DFT results

| Crystal | Case | Functional | Remark | Δd_1,2/d<sub>bulk</sub> (cation layers counted from the surface, average of both surfaces) [%] | Δd_2,3/d<sub>bulk</sub> (cation layers counted from the surface, average of both surfaces) [%] | Δd_3,4/d<sub>bulk</sub> (cation layers counted from the surface, average of both surfaces) [%] |
|---|---|---|---|---|---|---|
| unsupported 6-cation-layer ZrO<sub>2</sub> (001) slab cleaved from the tetragonal P42/nmc phase | indexed in a 3.6 × 3.6 × 5.2 Å basis, double-sided HCl adsorption, 2 per side per 26 Å² cell | r2SCAN+rVV10 | not checked against measurements | -1.2 | 0.0 | 0.1 |
| unsupported 6-cation-layer Hf<sub>0.5</sub>Zr<sub>0.5</sub>O<sub>2</sub> (110) slab cleaved from the tetragonal P42/nmc phase | indexed on a 3.6 × 3.6 × 5.2 Å cell, Hf and Zr in alternate planes, at +3% biaxial strain, bare, held to its symmetry | r2SCAN+rVV10 | this method missed its lab check; keeps its phase only while its symmetry is held | 1.9 | 1.2 | 0.6 |
| slab model of the monoclinic HfO<sub>2</sub> (010) surface (P21/c, free-standing, 6 cation layers) | -3% in-plane biaxial strain, unpassivated | r2SCAN+rVV10 | this method missed its lab check | -7.3 | 2.0 | -0.5 |